First-principles data

cubic platinum dialuminide (#225), vacancy-assisted Mo migration, on Al's site, paired with a vacancy of Al, rich limits set by the pure elements or spontaneous vacancies, ignoring other compounds by r2SCAN (remark: this method missed its lab check; diffusion in real samples may be far faster) → activation energy of diffusion with equilibrium vacancies (Pt-rich) 2.33 eV, activation energy of diffusion with equilibrium vacancies (Al-rich) 3.78 eV
hexagonal molybdenum monocarbide (#187), vacancy-assisted Ag migration, on Mo's site, paired with a vacancy of Mo by PBEsol on r2SCAN geometries (remark: the same calculation in r2SCAN missed its lab check) → activation energy of diffusion at a fixed vacancy concentration 2.53 eV
TaN (P-6m2), Pt migration by the vacancy mechanism, on N's site, paired with a vacancy of N by optB86b-vdW on r2SCAN geometries (remark: not checked against measurements; the host rearranges differently round the pair and the lone vacancy) → solute-vacancy binding energy (positive if they attract) 1.08 eV
reaction 3/7 Mo5Si3(s) + Si3H8(g) → 15/7 MoSi2(s) + 4 H2(g) by r2SCAN+rVV10//rev-vdW-DF2 (remark: not checked against measurements) → electronic reaction energy -2.49 eV, reaction free energy with each gas at 1 bar (200 °C) -3.85 eV, reaction free energy with each gas at 1 bar (300 °C) -4.09 eV, reaction free energy with each gas at 1 bar (400 °C) -4.35 eV
gaseous WOF4(AsH3), name: (arsine)tetrafluorooxotungsten by binary-encounter-Bethe (BEB) theory on G0W0 levels//ωB97X-D3(BJ) (remark: not checked against measurements) → total electron-impact ionization cross section at 12 eV 0.0606 Å², total electron-impact ionization cross section at 15 eV 0.611 Å², total electron-impact ionization cross section at 20 eV 3.38 Å², total electron-impact ionization cross section at 30 eV 8.16 Å², total electron-impact ionization cross section at 50 eV 12.7 Å², total electron-impact ionization cross section at 70 eV 14.3 Å²
amorphous silicon oxycarbide with 9% C and no H (modelled as Si42C10O64), reaction Si-O + H2S → Si-SH + H-O of one molecule with one Si-O bond, at one 1.68 Å bond picked for a low transition state, with the attacked Si bonded to 3 O and 1 C, and the leaving O to 2 Si at an angle of 125° to the bond by transition-state theory on r2SCAN+rVV10 (remark: not checked against measurements; the glass is a bond-switching model; no tunnelling or back reaction) → log10 of the prefactor in s⁻¹ (including the zero-point term, 25 °C) 12.1, log10 of the rate constant in s⁻¹ (once the molecule is beside the bond, 400 °C) 4.4, log10 of the rate per bond in s⁻¹ (in equilibrium with the gas at 1 bar, 400 °C) 1.6, log10 of the prefactor in s⁻¹ (including the zero-point term, 400 °C) 11.5, log10 of the rate constant in s⁻¹ (once the molecule is beside the bond, 900 °C) 7.2, log10 of the rate per bond in s⁻¹ (in equilibrium with the gas at 1 bar, 900 °C) 3.3
an adatom of Ca on free-standing monolayer 2H-WSe2 by HSE06 (remark: lacks dispersion, which matters here; such sites, shapes and spins missed their lab check) → distance from the Ca atom to its nearest neighbour, Se (charge 0) 3.06 Å, height of the Ca atom above the sheet's outer atomic plane (charge 0) 2.40 Å, Bader charge of the Ca atom (charge 0) 0.83 e
perovskite SrHfO3 with 2 In for Hf and 1 O vacancy in 8 formula units, lowest arrangement found, stress-free, space group Pm by r2SCAN+rVV10 (remark: not checked against measurements) → share of O in the valence band edge 0.88, share of In in the valence band edge 0.08, share of O in the conduction band edge 0.37, share of In in the conduction band edge 0.33, share of Hf in the conduction band edge 0.19, share of Sr in the conduction band edge 0.12